amorphous SiO2 with 4.1 F per nm², etch step (*O)2SiF2 + CF3(g) → (*O)SiF2(CF3) + *O• (CF3• breaking the Si-O back bond, from the Si side; once the site has reacted with 1 HF), at a site where one Si atom starts bonded to F at 1.56, F at 1.57, O at 1.60, O at 1.60 Å, 1.45 nm² cell by RPBE//r²SCAN+rVV10 (remark: not checked against measurements; one patch of a glass that a learned potential made; one site of one small amorphous model; the surface is metastable, as it has a lower form) → E_ads of the reactant prior to reaction (more negative = stronger binding) 0.20 eV, energy of the product relative to the separated reactants 2.44 eV
N in an interstitial site at the Σ5 (210)[001] symmetric tilt grain boundary of fcc Cu, N boundary coverage Γ = 1/(0.14 nm²), extension normal to the boundary at 0 K with the in-plane lattice clamped, bicrystal with 30 sites, least width 3.6 Å and 12 Å between adjacent boundaries by RPBE (remark: not checked against measurements; a rearranged structure's, as it gave way in part first, so it may depend much on the loading steps; usually a few % past an instability) → theoretical tensile strength (peak normal stress) 12.3 GPa
monoclinic (P21/c) HfO2 with Mg on 3.12% of the cation sites and Ta on 6.25% of the cation sites, stress-free, one quasi-random Hf29Ta2MgO64 cell by r²SCAN+rVV10 → effective coordination number of O 3.4, average length of bonds to O 2.119 Å
initially bare Si(111), with adatoms and rest atoms (2×2), after adsorbing 5.2 F per nm², removal of one surface atom as SiF4(g), 1.53 nm² cell by rev-vdW-DF2//r²SCAN+rVV10 (remark: not checked against measurements; a rebuilt layer, which a real surface needn't reach; an upper bound) → E_rem, lowest value among the sites found, any ligands sourced from the surface 2.33 eV
diffusion of subsurface F toward the Si-terminated IrSi(011) surface, b<a<c axes, F at 1.3 atoms per nm², from the minimum-energy site in the 0–2.15 Å depth range to the minimum-energy site at the surface by rev-vdW-DF2 + harmonic transition-state theory (remark: not checked against measurements; a host atom moved far off its site; the saddle leads to a state with a displaced host atom) → log₁₀[k(200 °C)/s⁻¹] -2.9, log₁₀[k(300 °C)/s⁻¹] -0.2, log₁₀[k(400 °C)/s⁻¹] 1.7
regular Si-Si bond plus added nitrogen in the near-interface region of SiO₂-covered Si(001) (model 2), in the silicon, 1.9 Å away from interface 1 by HSE06 (remark: one site in one model; not checked against measurements) → binding energy Eb referenced to an isolated N atom, positive for a bound state, with the defect charge unchanged at 0 5.72 eV
reaction W((CH3)3CN)2(N(CH3)2)2(g) + 2 SiCl4(g) + 5 H2(g) → WSi2(s) + 2 CH3C(CH2)CH3(g) + 2 CH3NCH2(g) + 8 HCl(g) + 2 NH3(g) by ωB97M(2) with measured sublimation enthalpies and rev-vdW-DF2's formation energy of the solid (remark: the same calculation in ωB97M-V missed its lab check) → reaction enthalpy at 298 K 7.72 eV
bare Co(0001), surface Co atom (bonded to 9 Co, and to Si of the adsorbate; level with the adsorbate-free surface's top heavy atom) beside the adsorbed product of the step SiCl4 → SiCl3* + Cl*, coverage 1.19 per nm² by PBEsol ΔSCF on r²SCAN+rVV10 geometries (remark: its lab check passed, but had no case like this; the product may have lower forms; about the mean of a spin-split line) → Co 2p3/2 BE shift from the substrate signal 0.01 eV
β-Si3N4(0001) with 6.0 NH2 and 6.0 NH per nm², etch step (*N)2HfF2 + HCl(g) → (*N)HfClF2 + *NH (HCl breaking the Hf-N back bond; once the site has reacted with 1 HF; Hf in place of the reacting Si atom; the site also has a dative bond to *NH; the site also has a dative bond to *NH2), 1.50 nm² cell by r²SCAN+rVV10 (remark: not checked against measurements; a proton is already shared or passed in the adsorbed state) → E_ads = E(surface + reactant) − E(surface) − E(reactant) -1.20 eV
transfer of one chlorine atom from AlCl₃* to the surface, leaving AlCl₂*, on IrAl(110) (Al/Ir-terminated, 2.9 preadsorbed PF₃/nm²), supercell area of 1.02 nm² by RPBE//rev-vdW-DF2 → forward activation barrier from the adsorbed reactant 0.31 eV, TS energy vs. gas-phase reactant -0.23 eV
4H-SiC, Fe substitutional on Si, at the h site of Si, total magnetic moment 3 μ_B for q = +1 and 4 μ_B for q = 0 by HISS (remark: the spin is unsure; this method missed its lab check) → (+1/0) charge transition level above the VBM 0.53 eV, (+1/0) charge transition level below the CBM 3.15 eV
6L WS₂ with AbA-BcB-CaC-AbA-CaC-AbA stacking, site order: bottom to top, uppercase = anion by optB86b-vdW (remark: not checked against measurements) → in-plane lattice constant held at the single-layer value 3.168 Å, potential step (top vacuum minus bottom vacuum) -172.6 mV, vertical electric polarisation P_2D (upwards taken as positive) -1.528 pC/m
amorphous Ga-Zn oxide (Ga:Zn = 1:1), Ga atom (bonded to 4 O at 1.84 to 1.87 Å) (the higher in coupling of 2 such), defect-free, quenched sample 7 by r²SCAN with semicore states (remark: such values missed their lab check; a learned potential made the glass) → NQCC C_Q for Ga-71 17.7 MHz
the gas-phase protolysis CrO2Cl2 + CH3CH(CH3)OH → CrO2(CH3CH(CH3)O)Cl + HCl by r²SCAN-D4//ωB97X-D3(BJ) (remark: the same calculation in ωB97M-V missed its lab check on activation energies) → 298 K activation enthalpy for the singlet channel measured from the separated-reactant asymptote 30.8 kJ mol⁻¹
ordered Mg₀.₅Zn₀.₅Se (space group No. 115), Al substitutional on Mg, chemically ordered alloy by HSE06 + a hydrogenic model with r²SCAN's band mass (remark: the host's gap may be too narrow; this method missed its lab check) → (+1/0) charge transition level above the VBM 2.90 eV, (+1/0) charge transition level below the CBM 0.04 eV
Ru (space group P63/mmc), ordered alloy with Ga on 1 of 16 Ru sites, neutral Ru15Ga cell of symmetry P-6m2 by PBEsol → mean lattice parameter ⟨a⟩ (host-cell basis) 2.695 Å, average c-axis length normalized to the host unit cell 4.257 Å